First-principles data

1. La5ScO9 [R3]: SevenNet-l3i5+D3(BJ) (machine-learned potential) lowest zone-centre optic mode frequency (negative when imaginary) 78.86 cm⁻¹
2. tetragonal Mn6AuGaC2 [P4/mmm]: DFT (PBE) lowest zone-centre optic mode frequency (negative when imaginary) 91.79 cm⁻¹
3. low quartz (silica), +0.75% isotropic strain within the (0001) plane: non-SCC DFTB (tight binding) lowest zone-centre optic mode frequency (negative when imaginary) 105.8 cm⁻¹
4. Fe2MnPtNi4 [Pmm2]: PET-OMat-S (machine-learned potential) (remark: not the ground state) lowest zone-centre optic mode frequency (negative when imaginary) 108.6 cm⁻¹